Calculated properties

With r²SCAN+rVV10, we obtain for one H2 molecule in ordinary-density a-SiO2 constructed with a bond-switching algorithm (at one supercell's bottleneck, with a closest H–O contact of 2.58 Å and its centre 2.53 Å from the nearest atom of the empty host) (remark: the glass is a bond-switching model) a length of the diffusive jump over the energy barrier of 2.5 Å, a maximum displacement of any glass atom between the initial and final states of the hop of 0.1 Å, a single-jump E_a from the less stable side (coarser settings) of 0.03 eV and a single-hop migration barrier from the deeper site (coarser settings) of 0.10 eV.
With r2SCAN, we obtain for a Zn atom (bonded to 3 O; 2.72 Å from the defect) at interstitial H (charge +1; as a hydroxyl; nearest metals Ga at 2.3 Å, Zn at 2.5 Å, Zn at 2.7 Å, In at 2.8 Å and In at 3.5 Å) in a-InGaZnO4 model prepared by cooling at 270 K/ps (remark: not checked against measurements; a learned potential made the glass; includes a lasting rearrangement of the glass; without the cell's charged background, about 0.2 eV higher per unit of positive charge; with the core hole its sign may differ) an initial-state Zn 1s core-level binding energy shift relative to the Zn average in the defect-free film of 0.43 eV and a Zn 1s binding energy shift without final-state effects, relative to the same atom in the absence of the defect of 0.17 eV.
Calculations on the Σ29 (520)[001] symmetric tilt grain boundary in bcc Ta with PBEsol+SOC + Landauer transport (remark: the same calculation in r2SCAN missed its lab check) yield a specific resistance (resistance × area) of 0.717 fΩ m², an electron reflection coefficient R (mean) of 56.2 % and an areal Landauer conductance of 0.7840 ×10¹⁵ S/m².
Calculations on a surface Co atom (bonded to 9 Co, and to S of the adsorbate; 0.1 Å above the adsorbate-free surface's top heavy atom; one of 2 alike) beside the adsorbed product of the step EtSH → SEt* + H* (EtSH dissociates at a bond to H) on clean Co(0001) (coverage = 1.19/nm2) with RPBE ΔSCF on r²SCAN+rVV10 geometries (remark: its lab check passed, but had no case like this; the product may have lower forms; about the mean of a spin-split line) yield a Co 2p3/2 BE shift from the substrate signal of -0.16 eV.